In2GaAlSb4 [Amm2] | r2SCAN+D4 (remark: doubtful: the gap is so narrow that the bands may be inverted) | conduction-band effective mass: 0.03 m0
As2SSe2 [R-3m] | optB86b-vdW | conduction-band effective mass: 0.12 m0
CsRbLi2Br3Cl [Amm2] | rSCAN | conduction-band effective mass: 0.41 m0
Na3PSe3S [R3m] | PBEsol+SOC | conduction-band effective mass: 0.58 m0
MgAu2O4 [I41/a] | r2SCAN+D3(BJ) | conduction-band effective mass: 3.84 m0
Ga2AlB2Sb5 [R3m] | HISS | conduction-band effective mass: 0.20 m0
Th2As2Se [P-3m1] | mBEEF | conduction-band effective mass: 0.26 m0
In3Al2P2As3 [Imm2] | PBEsol | conduction-band effective mass: 0.06 m0
Ca3ZnO4 [Cmmm] | PBEsol | conduction-band effective mass: 0.34 m0
LaLuO3 [P-6m2] | r2SCAN | conduction-band effective mass: 0.53 m0
LiInO2 [R3m] | PBEsol | conduction-band effective mass: 0.33 m0
Lu3ScN2O3 [Cm] | r2SCAN | conduction-band effective mass: 0.81 m0
Ca2SiO4 [P2_1/m] | TASK | conduction-band effective mass: 0.79 m0
CsHBrI [Pm] | PBEsol+D3(BJ) | conduction-band effective mass: 0.34 m0
B6P2AsSb3 [P3m1] | HSE06 | conduction-band effective mass: 0.37 m0
Cu2CdSiSSe3 [Cm] | optB86b-vdW | conduction-band effective mass: 0.09 m0
Na2PbSe2 [P-3m1] | TASK | conduction-band effective mass: 0.36 m0
InGaAl2O6 [R-3] | PBEsol | conduction-band effective mass: 0.31 m0
AgCdAsS4 [I-4] | AM05 | conduction-band effective mass: 0.22 m0
CsCd4P2As [P4/mmm] | HSE06 (remark: doubtful) | conduction-band effective mass: 0.12 m0
Be5STe4 [R3m] | PBEsol+U | conduction-band effective mass: 0.38 m0
Ag2In2SeTe3 [C2] | r2SCAN | conduction-band effective mass: 0.06 m0
Zn2La2CuAgP4 [Cm] | r2SCAN+rVV10 | conduction-band effective mass: 0.32 m0
RbInO2 [R3m] | LDA (VWN) | conduction-band effective mass: 0.27 m0